{"compound": "SbO2(OH)", "space_group": "P2_1/c", "method": "DFT-r2SCAN", "ΔEf [eV/atom]": -1.30}